Simulation summary

Calculations on the (0001) surface of C40 NbSi2 in P6422 (17.5 Å film) with GGA-PBEsol yield a near-Fermi-level density of states (DOS, window half-width ≈ 0.2 eV) of 0.602 states/eV per atom.

With GGA-PBEsol, we obtain for WNbO4(0 1 0) surface in Cmmm, #65 (d_slab = 14.1 Å) a near-Fermi-level density of states (DOS, window half-width ≈ 0.2 eV) of 0.464 states/eV per atom.

With WC, we obtain for hcp hafnium metal(11-20) surface in P6_3/mmc, #194 (d_slab = 9.6 Å) (remark: doubtful) a near-Fermi-level density of states (DOS, window half-width ≈ 0.2 eV) of 0.754 states/eV per atom.

With GGA-PBE, we obtain for the (111) surface of alpha′-Ag3In in Pm-3m (9.8 Å film) a near-Fermi-level density of states (DOS, window half-width ≈ 0.2 eV) of 0.418 states/eV per atom.